crystal; space group; system; theory; remark; result; experiment
HgNO₂; P2₁/c; external pressure of 6 GPa; HSE06+D3(BJ); -; calculated minimum direct band gap 2.443 eV; -
Pb3CdSe4; C2/m; -; hybrid DFT (HSE06); -; calculated minimum direct band gap 1.354 eV; -
SrCoO6Br; P312; +1% uniaxial strain along [0001]; GLLB-SC; -; calculated minimum direct band gap 2.291 eV; -
CaSc₂HfO₆; R-3; -; DD-PBE0+SOC; -; calculated minimum direct band gap 7.329 eV; -
ordered BeTe₀.₂₅S₀.₇₅; Pm; -; DFT (r2SCAN); -; calculated minimum direct band gap 2.087 eV; -
At₂Cl; C2; using the At₂Br cell parameters; HSE06+D3(BJ); -; calculated minimum direct band gap 1.244 eV; -
LiNbRhTl; F-43m; -; PBE0; -; calculated minimum direct band gap 2.057 eV; -
Bi2O3; R-3c; -; hybrid DFT (HSE06); -; calculated minimum direct band gap 3.617 eV; Bi2O3 (β, tetragonal, P-421c): band gap 2.58 eV
Ag₂HgGeS₂Te₂; Fmm2; using the Ag₂HgSnS₂Te₂ cell parameters; hybrid DFT (HSE06); doubtful; calculated minimum direct band gap 0.546 eV; -
ZnO; P63mc; +1% biaxial strain in the (11-20) plane, other dimensions held; hybrid DFT (HSE06); -; "calculated minimum direct band gap 2.344 eV; energy relative to the unstrained structure 2.362 meV/atom; average in-plane stress (tensile positive) 3.108 GPa"; unstrained ZnO (wurtzite, P63mc): band gap 3.2 eV
MgZn₂S₃; P-3m1; -; r2SCAN+D3(BJ); -; calculated minimum direct band gap 1.657 eV; -
ordered MgAs₀.₅P₃.₅; P1; -; hybrid DFT (HSE06); -; calculated minimum direct band gap 1.231 eV; -